Calculated properties

HSE06 run on HfZr₂TiN₄ (No. 156), (112̄0) surface plane, 6.2 Å thick film finished: work function = 3.76 eV
PBEsol run on Hf₄S₄TeSe₃, free-standing 2D crystal finished: formation energy = -1.39 eV per atom